Simulation summary

[G0W0@r2SCAN] hexagonal yttrium orthoaluminate, structure from r2SCAN relaxation: calculated least direct gap = 6.62 eV